First-principles data

## tetragonal Ba3Np2N6 in I4/mmm, #139
r²SCAN results
partial DOS of Ba 5d states at E_F per eV and Ba atom: 0.063
partial DOS of Np 6d states at E_F per eV and Np atom: 0.10
partial DOS of Np 5f states at E_F per eV and Np atom: 0.53
partial DOS of N 2p states at E_F per eV and N atom: 0.42

## tetragonal Hf4FeCu in P4/mmm, #123
r²SCAN results
d(log moment)/d(log volume): 2.99
bulk modulus: 126 GPa

## ScNiIr in Imma
r²SCAN results
EFG tensor eigenvalue V_zz for Sc: -1.16 ×10²¹ V/m²
Sc quadrupolar asymmetry parameter η_Q: 0.82
magnitude of the Sc quadrupole coupling constant: 6.17 MHz
highest Sc NQR frequency: 1.23 MHz
EFG tensor eigenvalue V_zz for Ni: -2.58 ×10²¹ V/m²
Ni quadrupolar asymmetry parameter η_Q: 0.02

## hexagonal SrMg3Pd2 in P6/mmm, #191
r²SCAN results
width of the hyperbolic region: 0.00 eV
mean ε2 over 800–2500 nm (interband only, no Drude term): 30

## tetragonal Ni3AuZn2 in P4/mmm, #123
r²SCAN results
elastic modulus c11: 209 GPa
elastic modulus c12: 148 GPa
elastic modulus c13: 171 GPa
elastic modulus c33: 187 GPa
elastic modulus c44: 110 GPa
elastic modulus c66: 97.3 GPa

## tetragonal Ru4AlGe3 in P4/mmm, #123
r²SCAN results
Drude plasma frequency: 6.01 eV
Fermi velocity v_F (rms): 9.09 ×10⁵ m/s
ρλ: 12.8 ×10⁻¹⁶ Ω m²
lowest free-carrier plasma energy: 5.27 eV
maximum plasma frequency: 6.35 eV
resistivity scaling figure of merit ρλ for the best axis: 11.6 ×10⁻¹⁶ Ω m²

## Ti2Pd2InBi in I-42d
r²SCAN results
electron occupation of the 5p subshell per indium atom: 2.6
VBM-referenced center of mass of the occupied In 5p partial DOS: -2.06 eV
electron occupation of the 6s subshell per bismuth atom: 1.7
VBM-referenced center of mass of the occupied Bi 6s partial DOS: -11.60 eV
electron occupation of the 6p subshell per bismuth atom: 3.7
VBM-referenced center of mass of the occupied Bi 6p partial DOS: -3.26 eV

## tetragonal YScMgRu in P4mm, #99
r²SCAN results
remark: metallic, and in good metals electrons carry most of the heat
ratio of bulk modulus to shear modulus: 1.95
v_l: 4.76 km s⁻¹
v_t: 2.63 km s⁻¹
average acoustic velocity: 2.93 km s⁻¹
Debye temperature θ_D: 310 K
lower limit of lattice thermal conductivity: 0.71 W m⁻¹ K⁻¹

## cubic potassium antimonide in Fm-3m, #225
r2SCAN+rVV10 shifted to the HSE06 gap results
zero-frequency electronic refractive index: 2.53
high-frequency dielectric constant ε_∞: 6.38
real part of the complex refractive index at 589 nm: 3.25
direct absorption onset at α = 1 μm⁻¹: 1.50 eV
calculated absorption onset relative to the band gap: 0.03 eV
direct absorption onset at α = 10 μm⁻¹: 2.18 eV

## monoclinic SrRuO4F in C2/m, #12
r²SCAN results
electron occupation of the 4d subshell per ruthenium atom: 5.2
VBM-referenced center of mass of the occupied Ru 4d partial DOS: -6.55 eV
electron occupation of the 2p subshell per oxygen atom: 4.7
VBM-referenced center of mass of the occupied O 2p partial DOS: -3.80 eV
electron occupation of the 2p subshell per fluorine atom: 5.7
VBM-referenced center of mass of the occupied F 2p partial DOS: -3.40 eV

## CaSc4In5 in P4/mmm
r²SCAN results
ΔE_f: -0.5 eV/atom

## AgCu5Cl12 in P-1
r2SCAN+rVV10 results
m*_e (∥ layers): 3.6 m0
conduction-band density-of-states effective mass: 3.4 m0
N_C (300 K): 1.6e+20 cm^-3
energy distance to the next-lowest conduction band with the same spin orientation: 0.40 eV
separation between E_c↑ and E_c↓: 0.41 eV
hole effective mass m_p*: 1.8 m0

## trigonal CaMg5As4 in P-3m1, #164
r²SCAN results
slope of E_g versus pressure: -13.0 meV/GPa
calculated dE_g/d ln V: 0.73 eV
calculated change in the smallest direct energy gap per unit volumetric strain: -4.58 eV
bulk modulus: 56.4 GPa

## monoclinic Ag2Au8Bi in C2/m, #12
r²SCAN results
ħω_p (intraband, unscreened): 5.29 eV
unscreened plasma energy (minimum over polarisation directions): 4.79 eV
negative of the ratio of the real to the imaginary part of the permittivity at 633 nm: 1.1
opaque-surface solar absorptance α_sol: 28 %
visible light transmittance of a 10 nm film: 34 %
width of the hyperbolic region: 0.00 eV

## hexagonal Hf4GaSnC2 in P-6m2, #187
r²SCAN results
partial DOS of Hf 5d states at E_F per eV and Hf atom: 0.39
partial DOS of Ga 4s states at E_F per eV and Ga atom: 0.018
partial DOS of Ga 4p states at E_F per eV and Ga atom: 0.17
partial DOS of Sn 5s states at E_F per eV and Sn atom: 0.017
partial DOS of Sn 5p states at E_F per eV and Sn atom: 0.16
partial DOS of C 2p states at E_F per eV and C atom: 0.035

## rhombohedral CaFeSn(PO4)3 in R3c, #161
r2SCAN+U results
energy above the hull (EAH): 0.0 meV atom⁻¹
crystal density: 3.50 g/cm3
SOC-corrected formation energy: -2.503 eV/atom

## tetragonal V5W2Al in I4/mmm, #139
r²SCAN results
ΔE_f: -0.1 eV/atom

## monoclinic NaIn(AsO4)F in C2/c, #15
r²SCAN results
cell volume per atom: 13 Å³/atom

## C22H20N6NiS4 in P-1
HSE results
calculated E_g^dir: 2.11 eV
calculated E_g (with SOC): 2.01 eV

## hexagonal GeNbS2 in P6_3/mmc, #194
r²SCAN results
ε″ (interband, 0.5 eV): 51
ε″ (interband, 0.75 eV): 11
ε″ (interband, 1 eV): 10
ε″ (interband, 1.25 eV): 9.2
ε″ (interband, 1.5 eV): 6.6
ε″ (interband, 2 eV): 13

## Ta2Nb3B6 in Cmmm
r²SCAN results
ħω_p (intraband, unscreened): 5.11 eV
unscreened plasma energy (minimum over polarisation directions): 4.86 eV
lowest bulk plasmon energy: 23.36 eV
negative of the ratio of the real to the imaginary part of the permittivity at 633 nm: 0.04
opaque-surface solar absorptance α_sol: 41 %
visible light transmittance of a 10 nm film: 24 %

## monoclinic CaAgSbTe3 in P2_1/m, #11
r2SCAN+rVV10 results
energy spacing of the two uppermost valence bands: 0.03 eV

## TlLa(CO3)2 in C2/c
HSE results
calculated E_g^dir: 5.93 eV
calculated E_g (with SOC): 5.46 eV
calculated min. direct gap (incl. SOC): 5.66 eV

## hexagonal Fe2Ni7 in P-62m, #189
r²SCAN results
(ρλ)_max (worst transport axis): 14.2 ×10⁻¹⁶ Ω m²
spin polarization of the current: 64 %